Computed values

| crystal | symmetry | system | theory | remark | result |
|---|---|---|---|---|---|
| Fe$_{5}$Rh$_{3}$ | Im-3m | - | r2SCAN | - | elastic-constant Debye temperature T$_{D}$ 475.4 K |
| SnSSe | P3m1 | neutral S-on-Sn antisite (site 3 of 4), 36-atom cell, from the pure elements | PET-MAD-S 1.6+D3(BJ) (machine-learned potential) | - | E$_{form}$ 2.4 eV |
| NiSi$_{2}$Ta$_{2}$(100) surface | C2/m | t$_{film}$ = 8.3 Å | LDA | doubtful: it includes the strain energy of another functional's geometry | γ$_{surf}$ 3.2 J/m² |
| AgMg$_{4}$Sc$_{3}$(110) surface | P4/mmm | t$_{film}$ = 4.9 Å | LDA | doubtful: it includes the strain energy of another functional's geometry | γ$_{surf}$ 1.2 J/m² |